A (0 1 0) slab of Hf2IrO8Ti [#35] (film thickness 10.1 Å) was studied in HSE06 (remark: doubtful: it includes the strain energy of another functional's geometry), where its surface energy σ equals 1.05 J/m^2. A slab cut parallel to the (110) plane of Mn2NbV (~10 Å thick, outermost Mn replaced by Fe) was studied in HSE06, where its calculated energy gap equals 0.00 eV.